Simulation summary

Compound	Symmetry	System	Theory	Ionization energy [eV]
K4CdCl6	R-3c	(11-20) surface, ending in 2 K over 2 Cl, from the bulk band edges	r²SCAN+rVV10	6.30
Bi14MoO24	P1	(112) surface, ending in BiO over Bi2O2 and Bi2O4, from the bulk band edges	r2SCAN meta-GGA	5.46
K2Na(NH2)3	P42/m	(100) surface, ending in half a plane of K over Na, from the bulk band edges	r2SCAN meta-GGA	3.27
B6 Ca2 O11(010) slab	P2₁/c	outermost layer O, subsurface Ca, O and BO, from the bulk band edges	r2SCAN meta-GGA	6.82